Simulation summary

[DFT (PBEsol)] HfTi2N3 (Immm): density of states within about 0.4 eV of the Fermi level = 0.414 states/eV per atom
[DFT (PBE)] AlGa₃O₁₂Sc₄ (R3) (remark: doubtful: it includes the strain energy of another functional's geometry): energy of mixing from ScGaO3 and ScAlO3 in the R32 structure = 0.178 meV/atom